When atomic hydrogen occupying a subsurface interstice of silicon/titanium-terminated Ti5Si3(0001) (H areal density 2.1 nm⁻², energetically preferred site between 2.15 and 4.3 Å deep) is calculated with rev-vdW-DF2, the height h of H above the top atoms of the bare surface is -3.88 Å, the closest hydrogen–titanium contact distance is 2.24 Å and the AIM atomic charge q_H is -0.66 e.

We ran rev-vdW-DF2 on the transition state for H penetration into the Mo(111) surface (9.7 H/nm² (5/cell), weakest-bound adatom, surface ↔ subsurface (≤ 2.15 Å deep), most stable site of each, rest on the surface) and found that its height h of H above the top atoms of the bare surface is -1.59 Å, its closest hydrogen–molybdenum contact distance is 1.79 Å, its minimum separation between this H and the remaining H adatoms is 3.28 Å and its AIM atomic charge q_H is -0.46 e.